DFT results

WC run on B1 In1 N2 in P-6m2 finished: calculated VBM–CBM gap = 0.00 eV
PBEsol run on As1 Bi4 I1 O4 in C2/m, uniaxial strain ε = +1.5% along [001] finished: calculated VBM–CBM gap = 0.00 eV
r2SCAN run on Sn3Ge4Si3 in Cm, -3% biaxial strain in the (001) plane, other dimensions held finished: calculated VBM–CBM gap = 0.00 eV
PBEsol run on Ce1 O1 Te1 in F-43m finished: calculated VBM–CBM gap = 0.71 eV
PBEsol run on As1 Cs1 Fe2 Si1 in I4mm, (001) plane strained biaxially by +1.5% finished: calculated VBM–CBM gap = 0.00 eV
PBE run on Ca2Sn in Pnma, +2.25% shear strain between [010] and [100] finished: calculated VBM–CBM gap = 0.00 eV [experimental value: unstrained Ca2Sn (Pnma): band gap 0.9 eV (298 K, from conductivity slope or optical absorption edge, not stated which)]
r2SCAN+rVV10 run on S3 Se7 Sn5 in Cm finished: calculated VBM–CBM gap = 0.76 eV
HSE06@PBE run on Hf2SnO6 in P-3m1 finished: calculated VBM–CBM gap = 4.16 eV
HSE06 run on Cd1 O2 Pb1 in P4mm finished: calculated VBM–CBM gap = 2.48 eV
r2SCAN run on Mo1 O12 W3 in Pmm2, +3% strain along [010], no Poisson relaxation finished: calculated VBM–CBM gap = 0.63 eV
r2SCAN+D3(BJ) run on cubic barium dichloride in Fm-3m finished: calculated VBM–CBM gap = 6.05 eV
HSE06@PBE run on Ga2Al2SnO8 in C2/m finished: calculated VBM–CBM gap = 4.80 eV